| Crystal | Space group | System | Functional | Lattice constant a [Å] | Unit cell dimension b [Å] | c [Å] | Average distance from the dopant site to its 3 nearest neighbors [Å] | per-atom volume change ΔV/V_0 [%] |
|---|---|---|---|---|---|---|---|---|
| WMoTe4 | No. 11 | Sb_Te (site 1 of 4), 12.5% Sb doping | PBE+D3(BJ) | 6.377 | 3.457 | 13.08 | 2.829 | -1.193 |